{"formula": "M-phase (P21/c) ZrO2 (110) film with 8 layers of metal ions and vacuum on both sides", "case": "with 1 × (3 O replaced by 2 N) on each face per 39 Å² cell", "xc": "one-shot HSE06 on r2SCAN+rVV10 orbitals and geometries", "remark": "not checked against measurements; the k-mesh can miss a band edge", "electron affinity from the bulk CBM, averaged over both surfaces [eV]": 1.31}
{"formula": "slab model of the tetragonal HfO2 (110) surface (P42/nmc, free-standing, 2 cation layers)", "case": "indexed on a 3.6 × 3.6 × 5.2 Å cell, with 2 H2O taken up on each face per 26 Å² cell", "xc": "HSE06 on r2SCAN+rVV10 geometries", "remark": "not checked against measurements; sensitive to the arrangement of H; the k-mesh can miss a band edge", "electron affinity from the bulk CBM, averaged over both surfaces [eV]": 0.24}
{"formula": "unsupported (001) nanosheet comprising 6 cationic layers of orthorhombic Pca21-Hf0.5Zr0.5O2", "case": "polar axis c, Hf and Zr in alternate planes, with 1 × (Cl⁻ added on the positive face and H⁺ added on the negative face) per 26 Å² cell", "xc": "HSE06 on r2SCAN+rVV10 geometries", "remark": "not checked against measurements; sensitive to the arrangement of H; the k-mesh can miss a band edge", "depth of the bulk conduction band minimum below the vacuum level of the positive polar face [eV]": 2.19, "bulk-referenced electron affinity (negative polarization face) [eV]": 1.73}